Computed values

We ran rev-vdW-DF2 on C1 Pb1 Si1 Sn1 (space group P3m1, no. 156) and found that its N(E) within ~0.4 eV of EF is 0.355 states/eV per atom.
When TaNbC2 (space group P3m1) is calculated with DFT-PBE, the N(E) within ~0.4 eV of EF is 0.431 states/eV per atom.